DFT results

| Crystal | Space group | System | Theory | Remark | Substitution energy [eV] |
|---|---|---|---|---|---|
| Cu2O (red copper oxide) | Pn-3m | substitutional fluorine impurity at the oxygen site, substitution level 1/8 | WC | - | 1.31 |
| beta-BiI | C2/m | Sn substituting for Bi (3-fold site), 1 in 12 | MACE-MPA-0+D3(BJ) (machine-learned potential) | - | 0.51 |
| diamond cubic Si | Fd-3m | Sb substituting for Si, 1 in 32 | optB86b-vdW | doubtful: it includes the strain energy of another functional's geometry | 1.08 |
| CuNbO3 | R-3c | substitutional titanium impurity at the niobium site, substitution level 1/8 | PBEsol | - | -0.32 |
| LaAgHf2O6 | Pmn21 | Cl substituting for O (site 3 of 4), 1 in 24 | MACE-MPA-0 (machine-learned potential) | - | 2.78 |
| CaZrTa2O8 | C2 | substitutional tungsten impurity at the tantalum site (site 2 of 2), substitution level 1/4 | PBEsol | doubtful | 3.47 |
| TaNbW2Se8 | Pmm2 | Bi substituting for Se (site 3 of 4), 1 in 16 | PBE+D3(BJ) | - | 1.67 |
| NaNbS2 | P63/mmc | substitutional magnesium impurity at the sodium site, substitution level 1/8 | revPBE | doubtful: it includes the strain energy of another functional's geometry | 1.28 |
| ThNi2 | Fd-3m | Au substituting for Ni, 1 in 16 | vdW-DF-cx | doubtful: it includes the strain energy of another functional's geometry | 0.12 |
| SiGe | R3m | substitutional boron impurity at the silicon site (next to 4 Si), substitution level 1/16 | PBE | - | 0.93 |
| Ge3Si7 | Cm | substitutional arsenic impurity at the silicon site (site 5 of 7), substitution level 1/21 | PBEsol | - | 0.53 |
| In2Ga3AlN6 | P3m1 | substitutional lead impurity at the indium site (site 2 of 2), substitution level 1/8 | PBE+D3(BJ) | doubtful: it includes the strain energy of another functional's geometry | 2.14 |
| hexagonal titanium diboride | - | substitutional scandium impurity at the titanium site, substitution level 1/8 | PBEsol | - | 0.72 |
| RuCuAl | F-43m | substitutional cadmium impurity at the aluminum site, substitution level 1/8 | MACE-MPA-0 (machine-learned potential) | - | 1.38 |
| HfZrMo4 | F-43m | substitutional scandium impurity at the zirconium site, substitution level 1/4 | PBEsol | - | 0.43 |
| Li3CaMnN3 | R-3 | substitutional antimony impurity at the calcium site, substitution level 1/4 | r2SCAN | doubtful: it includes the strain energy of another functional's geometry | 4.31 |
| Fe3Co2Ni | P-3m1 | Li substituting for Ni, 1 in 6 | PBE | - | 0.35 |
| MgCd2Zn2S5 | R3m | Se substituting for S (site 2 of 5), 1 in 20 | r2SCAN | - | 0.48 |
| epsilon-Fe2N-type tungsten hemicarbide | - | substitutional chlorine impurity at the carbon site (site 1 of 2), substitution level 1/9 | AM05 | doubtful: it includes the strain energy of another functional's geometry | 5.94 |
| Sc2Ge2Te5 | P-3m1 | substitutional antimony impurity at the tellurium site (next to 6 Ge), substitution level 1/20 | PET-OMat-S (machine-learned potential) | doubtful: it includes the strain energy of another functional's geometry | 0.23 |
| V6GaSi | Pm-3 | substitutional germanium impurity at the gallium site, substitution level 1/4 | SCAN | doubtful: it includes the strain energy of another functional's geometry | -0.65 |
| B2 NiAl | Pm-3m | Cr substituting for Al, 1 in 16 | PBE | - | 1.55 |
| vacancy-ordered double perovskite rubidium hexabromostannate(IV) | Fm-3m | substitutional potassium impurity at the rubidium site, substitution level 1/8 | PET-MAD-S 1.6 (machine-learned potential) | - | 0.20 |
| Al4PAs3 | R3m | Si substituting for Al (site 1 of 4), under +3% of biaxial strain in the (0001) plane ({111} on the underlying cubic axes), 1 in 16 | LDA | doubtful: it includes the strain energy of another functional's geometry | 1.66 |
| K2Na3Br5 | I4/mmm | substitutional rubidium impurity at the potassium site, substitution level 1/10 | PBEsol | - | 0.13 |
| InGaAl2Sb4 | P222 | substitutional cadmium impurity at the aluminum site (6-fold site), substitution level 1/8 | r2SCAN | - | -0.34 |
| Pt2SSe2Te | Pm | substitutional arsenic impurity at the selenium site (site 1 of 2), substitution level 1/8 | PET-OMAD-S (machine-learned potential) | doubtful: it includes the strain energy of another functional's geometry | 0.27 |
| WMoS4 | P-6m2 | substitutional indium impurity at the molybdenum site, substitution level 1/4 | PBE+D3(BJ) | - | 5.57 |
| ScInN2 | P4/mmm | Se substituting for N (next to 2 In and 4 Sc), 1 in 16 | LAK | doubtful: it includes the strain energy of another functional's geometry | 3.00 |
| rhombohedral cesium tribromogermanate | - | substitutional silver impurity at the germanium site, substitution level 1/7 | PBEsol | - | 0.86 |
| NbW3S2Se6 | P3m1 | substitutional bromine impurity at the selenium site (site 1 of 6), substitution level 1/18 | r2SCAN+D3(BJ) | - | 1.02 |
| K2Hg2BiSb | P-6m2 | substitutional silver impurity at the mercury site (next to 3 Sb), substitution level 1/8 | PBEsol | - | 0.55 |